Simulation summary

| Formula | System | Method | Remark | Result |
|---|---|---|---|---|
| fcc Cu(111) / ≈20 Å melt-quenched a-TaN / fcc Cu(111) | the lowest in energy of 3 small samples, listed from the bottom up, close-packed rows parallel, the two leads aligned | DFT (r2SCAN) | a learned potential made the glass | average net charge of the interlayer's nitrogen atoms from Bader partitioning -1.69 e; average net charge of the interlayer's tantalum atoms from Bader partitioning 1.74 e |
| bcc-Mo(110)/W₂N/bcc-Mo(110) with a roughly 10 Å melt-quenched W₂N layer | the lowest in energy of 3 small samples, listed from the bottom up, close-packed rows parallel | DFT (r2SCAN) | a learned potential made the glass; the film has reacted with the leads | average net charge of the interlayer's nitrogen atoms from Bader partitioning -1.53 e; average net charge of the interlayer's tungsten atoms from Bader partitioning 0.60 e |